Computed values

formula	system	method	remark	result
otherwise clean AlN(10-10)	reaction OH* → O* + H* (decomposition of an adsorbed fragment; the group's H moves to a surface N atom that is three or more bonds from its site, and its O atom bonds to a surface Al atom that is two bonds from its site) at two bonded surface atoms (Al-OH and N-H), 1.23 nm² cell	HSE06-D3(BJ)//r2SCAN+rVV10	not checked against measurements	E_rxn 0.22 eV
H-containing amorphous SiOCN (11 at.% H, simulated as Si40O40N18C10H14)	reaction Si-N + H2S → Si-SH + H-N of one molecule with one Si-N bond, at one 1.74 Å bond picked as typical, with the attacked Si bonded to 3 O and 1 N, and the leaving N to 1 H and 2 Si at angles of 107° and 139° to the bond	r2SCAN+rVV10	this method missed its lab check on reaction energies; the glass is a bond-switching model; the attacked bond doesn't fully break	product-state energy with the free molecule plus empty glass as the zero of energy (negative = more stable) 1.43 eV
reaction ZrCpCl3* → ZrCl3* + (Cp)* on Al-terminated D023-ZrAl3(110)	-	optB88-vdW//rev-vdW-DF2	this method puts whole depositions too far uphill	energy change of the surface reaction, each species adsorbed on its own 0.50 eV
reaction acac* → CH3C(O)CHC(CH2)O* + H* on Al/Cu-terminated η2-CuAl(001) (axes b < c < a)	acac: acetylacetonate	r2SCAN+rVV10//rev-vdW-DF2	not checked against measurements	energy change of the surface reaction, each species adsorbed on its own -0.36 eV
the reaction HCOOH* → HCOO* + H* on Ru(10-15) precovered with 1.8 (Cp) per nm²	1.69 nm² cell	r2SCAN+rVV10//rev-vdW-DF2	not checked against measurements	energy change of the surface reaction, each species adsorbed on its own -1.65 eV
reaction SiH3N(CH3)2* → N(CH3)2* + SiH3* on Mo/Si-terminated tetragonal MoSi2(110)	-	RPBE//rev-vdW-DF2	not checked against measurements	energy change of the surface reaction, each species adsorbed on its own 0.09 eV
the reaction Ti(CH3)Cl3* + SiCl3* → Ti(CH3)Cl2* + SiCl4* on Si-terminated C49-TiSi2(021) (axes a < c < b)	-	optB88-vdW//rev-vdW-DF2	this method puts whole depositions too far uphill; an adsorbed state has a lower form, perhaps behind a barrier; the surface itself rearranges	energy change of the surface reaction, each species adsorbed on its own -0.13 eV
the reaction Ir(EtCp)* + H* → Ir* + EtCpH* on Ir(100)	EtCpH: 1-ethylcyclopentadiene	RPBE//rev-vdW-DF2	this method puts whole depositions too far uphill	energy change of the surface reaction, each species adsorbed on its own 1.27 eV
the reaction Cu(P(CH3)3)(acac)* → Cu(P(CH3)3)* + acac* on Al/Cu-terminated θ-CuAl2(101)	acac: acetylacetonate	r2SCAN+rVV10//rev-vdW-DF2	this method puts whole depositions too far uphill	energy change of the surface reaction, each species adsorbed on its own -1.24 eV
formation of Ta(CH3O)3(NH)* and CH3OH* from Ta(CH3O)4(NH)* and H* on the nitrogen-terminated (10-11) facet of ε-TaN	-	optB88-vdW//rev-vdW-DF2	this method puts whole depositions too far uphill	energy change of the surface reaction, each species adsorbed on its own 0.69 eV
the reaction SiHCl3* → SiHCl2* + Cl* on Si-terminated tetragonal WSi2(112) precovered with 12.9 O per nm²	1.24 nm² cell	optB88-vdW//rev-vdW-DF2	not checked against measurements; the surface itself rearranges; may include a further rebuilding of the surface	energy change of the surface reaction, each species adsorbed on its own -0.61 eV
PSG with a 1:8 P:Si atomic ratio (modeled as Si32P4O74)	reaction P=O + H2 → P(H)-OH of one molecule with one P=O bond, at one 1.46 Å bond picked for a low transition state, with the attacked P bonded to 4 O, and the double bond's O to 1 P	r2SCAN+rVV10	this method missed its lab check on reaction energies; the glass is a bond-switching model	product-state energy with the free molecule plus empty glass as the zero of energy (negative = more stable) 0.95 eV
N–H scission of adsorbed N,N'-dimethylacetamidine to adsorbed N,N'-dimethylacetamidinate and adsorbed H on Al/Ru-terminated RuAl(110)	HMe-amd: N,N'-dimethylacetamidine, Me-amd: N,N'-dimethylacetamidinate	rev-vdW-DF2	not checked against measurements	energy change of the surface reaction, each species adsorbed on its own -0.33 eV
surface reaction Ni(CO)3_ads → Ni(CO)2_ads + CO_ads over Ni(111)	-	rev-vdW-DF2	this method puts whole depositions too far uphill	energy change of the surface reaction, each species adsorbed on its own -0.18 eV
(2×1)-reconstructed Si(100) carrying one H on every dimer atom	etch step (*Si)2SiI2 + I(g) → (*Si)SiI3 + *Si• (I• breaking the Si-Si back bond; once the site has reacted with 1 HI), 1.18 nm² cell	HSE06-D3(BJ)//r2SCAN+rVV10 with a ωB97M-V cluster correction	not checked against measurements; its electronic state is in doubt; without the halogen atom's spin-orbit coupling	reaction energy from the separated reactants to the product -0.59 eV
AlI* → Al* + I* on Al/Rh-terminated RhAl(110) with 8.9 O/nm² preadsorbed	1.01 nm² cell	r2SCAN+rVV10//rev-vdW-DF2	this method puts whole depositions too far uphill; the surface itself rearranges; may include a further rebuilding of the surface	energy change of the surface reaction, each species adsorbed on its own -0.14 eV
SiH2Cl2* dissociating to SiH2Cl* + Cl* on Co/Si-terminated CoSi(100) at 0.6 iPr-dad/nm²	1.56 nm² cell, iPr-dad: 1,4-diisopropyl-1,4-diazabutadiene	optB88-vdW//rev-vdW-DF2	not checked against measurements; an adsorbed state may be short-lived	energy change of the surface reaction, each species adsorbed on its own -0.13 eV
the reaction Ni(Cp)* + H* → Ni* + CpH* on Al-terminated Ni2Al3(10-11)	-	r2SCAN+rVV10//rev-vdW-DF2	this method puts whole depositions too far uphill	energy change of the surface reaction, each species adsorbed on its own 1.20 eV
the reaction Al(dmap)(CH3)2* → Al(CH3)2* + dmap* on Cu(111)	dmap: 1-dimethylamino-2-propoxide	r2SCAN+rVV10//rev-vdW-DF2	this method puts whole depositions too far uphill	energy change of the surface reaction, each species adsorbed on its own 0.60 eV
surface reaction W(CH2)(CH3)5_ads → W(CH3)5_ads + CH2_ads over W(110)	-	RPBE//rev-vdW-DF2	this method puts whole depositions too far uphill	energy change of the surface reaction, each species adsorbed on its own -1.55 eV
dissociation of adsorbed SiCl3I into adsorbed SiCl3 and I on the Si/Ti-terminated Ti5Si3(0001) surface	-	rev-vdW-DF2	not checked against measurements; the program warned about an electronic state	energy change of the surface reaction, each species adsorbed on its own -2.48 eV
SiF2N(CH3)2(ads) → N(CH3)2(ads) + SiF2(ads) on Mo5Si3(110) with Si termination	-	optB88-vdW//rev-vdW-DF2	not checked against measurements	energy change of the surface reaction, each species adsorbed on its own -0.21 eV
ligand dissociation AlH(acac)* → acac* + AlH* on the (111) facet of Pt	acac: acetylacetonate	optB88-vdW//rev-vdW-DF2	this method puts whole depositions too far uphill; a pose with a barely broken bond is lower	energy change of the surface reaction, each species adsorbed on its own 1.31 eV
elementary step ZrBr2* → ZrBr* + Br* on the Si-terminated ZrSi2(021) surface, axes c < a < b	-	r2SCAN+rVV10//rev-vdW-DF2	this method puts whole depositions too far uphill	energy change of the surface reaction, each species adsorbed on its own 0.00 eV